DFT results

crystal & symmetry & system & theory & remark & classical thermal barrier for hole capture from the 1D configuration-coordinate model, starting charge state +2 [eV] & Marcus barrier for hole capture in charge state +2 [eV] \\
\hline
monoclinic HfO2 & P21/c & N on O's site, on the O site with 3 Hf neighbours at a mean 2.08 Å, net spin 0 μB at charge +3 and 1 μB at charge +2, in a metastable form at charge +3 & HISS & one charge is never the lowest (negative U); a lower electronic state was found; the host also self-traps holes; such barriers missed their lab check, and real ones can be far lower & 0.09 & 0.10 \\